Computed values

HSE06 gives oxygen vacancy with 2 incorporated hydrogen atoms near the interface of amorphous Al2O3 on amorphous InGaZnO4 (6.6 Å into the amorphous InGaZnO4 from interface 2) (remark: one site in one model; includes a wider rearrangement of the stack; not checked against measurements) an energy gained by binding 2 separate interstitial H atoms from 4.7 Å into a-InGaZnO4 (positive if bound), EF at the bottom of the a-InGaZnO4 conduction band of -0.93 eV.